Calculations on Al2NbPt (P4/mmm) (+1.5% strain along [001], no Poisson relaxation) with SCAN (remark: doubtful: it relaxed to a cell whose proportions differ from the given one's by over 8%) yield a density of states within about 0.2 eV of the Fermi energy of 0.423 states/eV per atom, an average Fermi velocity of 5.311 10⁵ m/s, an E(ε) − E(0) of 2.488 meV/atom and a uniaxial stress σ (positive in tension) of 3.274 GPa.
With revTPSS, we obtain for SnPtGe (F-43m) a density of states within about 0.2 eV of the Fermi energy of 0.388 states/eV per atom and an average Fermi velocity of 8.030 10⁵ m/s.